DFT results

- adsorbed ZrCl$_4$ on bare Pt(111), undissociated, 0.94 molecules/nm²: vdW-DF2 shortest Zr_ads–Pt_surf bond distance 2.77 Å